Calculated properties

compound	space group	case	theory	remark	E_f,eff (low T, stoichiometric composition) [eV]
Pd2Al3	P-3m1	interstitial Al	r2SCAN + dilute-defect thermodynamics	not checked against measurements	0.76
OsSi	Pm-3m	V(Os)	RPBE + dilute-defect thermodynamics	not checked against measurements	0.94
Ni3Si	Pm-3m	Si(i), displacing one Ni atom from its lattice site	r2SCAN + dilute-defect thermodynamics	not checked against measurements; may not be converged with the cell's size	4.42
Al3Ni5	Cmmm	Ni(i), in the setting with a < b	r2SCAN + dilute-defect thermodynamics	not checked against measurements; a host atom left its site as it relaxed; may not be converged with the cell's size	3.85
Al2Ti	Cmmm	Ti on Al's site, the 4j Al site, with the a axis shorter than b	r2SCAN + dilute-defect thermodynamics	not checked against measurements	1.44
Si3Ti5	P6_3/mcm	Ti(i), displacing one Si atom from its lattice site	PBEsol + dilute-defect thermodynamics	not checked against measurements	2.50
AlNi	Pm-3m	Ni(i)	PBEsol + dilute-defect thermodynamics	not checked against measurements; a host atom left its site as it relaxed; may not be converged with the cell's size	4.10
CuAl2	I4/mcm	interstitial Al, having pushed one Cu off its site	r2SCAN + dilute-defect thermodynamics	not checked against measurements	1.58
Al3Hf	I4/mmm	Al(i), tetragonal D0_22-ordered, space group I4/mmm (No. 139)	PBEsol + dilute-defect thermodynamics	not checked against measurements; a host atom left its site as it relaxed	1.08
Al5Mo	R-3c	Al(i)	RPBE + dilute-defect thermodynamics	not checked against measurements; a host atom left its site as it relaxed; may depend on the cell's size	4.31
Si2Ti	Fddd	V(Si), a < b < c axis setting	PBEsol + dilute-defect thermodynamics	not checked against measurements	2.71
HfSi2	Cmcm	Hf(Si), 4c Si position, closest atom Si at 2.58 Å	r2SCAN + dilute-defect thermodynamics	not checked against measurements	4.59
Al2Pt	Fm-3m	V(Al)	RPBE + dilute-defect thermodynamics	not checked against measurements	1.78
Al3Cu2	P-3m1	Cu(Al), Al site, Wyckoff position 2d	r2SCAN + dilute-defect thermodynamics	not checked against measurements	0.34
Mo5Si3	I4/mcm	Mo(Si), Wyckoff position 4a of Si	PBEsol + dilute-defect thermodynamics	not checked against measurements	2.16
Al3Zr	I4/mmm	V(Al), Al site (4e) in the ZrAl3-type structure	RPBE + dilute-defect thermodynamics	not checked against measurements	1.43